Simulation summary

- VW2Si6 (Immm), +1.6% uniaxial strain along [100]: vdW-DF density of states within about 0.2 eV of the Fermi level 0.296 states/eV per atom
- alpha-bismuth iron oxide, +1% (11-20) biaxial strain: HSE06 calculated band gap 3.54 eV
- CuPbSeF (No. 129): PBEsol lowest optical phonon at the zone centre (negative if imaginary) 36.88 cm⁻¹
- TiRu₆Si₅ (titanium ruthenium silicide) (No. 65), -1% axial strain in the [010] direction: HSE06 calculated band gap 0.00 eV
- CGSe (No. 72): r²SCAN+D3(BJ) hole mass (harmonic mean over directions) 0.445 m_e [experimental value: CuGaSe2 (I-42d): hole mass = 1.2 m_e]
- moganite (silicon(IV) oxide): LAK calculated band gap 6.49 eV [experimental value: SiO2 (phase not stated): band gap = 9.0 eV (300 K)]
- C₁₄H₉I (No. 62): vdW-DF2 calculated band gap 2.37 eV
- Mg₂AgO₆I (No. 146), R3 atomic arrangement with 88% mixed pairs: r2SCAN mean electron effective mass 0.36 electron masses
- Al6N3P2As (Pmm2): r2SCAN density of states within about 0.4 eV of the Fermi level 0.135 states/eV per atom
- L10 NiPd: LDA density of states within about 0.2 eV of the Fermi level 1.619 states/eV per atom, mean Fermi velocity 2.796 10⁵ m/s, spin polarisation near the Fermi level -71.29 %, largest spin moment on one atom 0.777 μB
- MgCrIn₄Se₈ (magnesium chromium indium selenide) (No. 160): HSE12s net magnetic moment 0.27 μB per atom
- ScInGaCoO₆ (No. 146): HSE06 formation energy -2.09 eV per atom
- wurtzite gallium monophosphide, [1-100]–[11-20] shear strain: +2.25%: SCAN hole mass (harmonic mean over directions) 0.277 m_e, energy relative to the unstrained cell 1.795 meV/atom, shear stress 1.282 GPa [experimental value: unstrained GaP (F-43m): hole mass = 0.67 m_e (300 K)]
- Y₂GaAl₄Si (yttrium gallium aluminum silicide) (No. 38), -1.5% (001) biaxial strain: r2SCAN longest distance from Al to its first shell of neighbours 3.274 Å, strain normal to the (001) plane 2.031 %
- intermetallic Ni₆Ag₂SnPb₁₁ (No. 6): LDA density of states within about 0.4 eV of the Fermi level 0.521 states/eV per atom
- Co2O (Pnnm): r2SCAN volume 10.3 Å³ per atom